DFT (PBEsol) gives randomly placed C vacancies in TiC in Fm-3m (5.8 per 100 lattice sites, or 12% of the C sites) a minimum C–C nearest-neighbor distance of 2.96 Å, a minimum interatomic distance r_min for C-Ti pairs of 2.01 Å and a minimum Ti–Ti nearest-neighbor distance of 2.87 Å. DFT (PBEsol) predicts that amorphous solid Mo₆₅C₃₅ (melt-quenched) (remark: some light atoms bonded to each other; a learned potential made the glass) has a shortest C–C nearest-neighbor distance of 1.44 Å, a shortest d(C–Mo) of 1.96 Å and a shortest Mo–Mo nearest-neighbor distance of 2.47 Å. DFT (PBEsol) gives randomly placed interstitial C atoms in TiSi2 in Fddd (6.2 per 100 lattice sites) (remark: a cell changed shape, which a film might not allow) a minimum C–C nearest-neighbor distance of 2.81 Å, a minimum interatomic distance r_min for C-Ti pairs of 1.95 Å, a minimum interatomic distance r_min for C-Si pairs of 1.78 Å, a minimum Ti–Ti nearest-neighbor distance of 2.95 Å, a minimum interatomic distance r_min for Ti-Si pairs of 2.39 Å and a minimum Si–Si nearest-neighbor distance of 2.37 Å.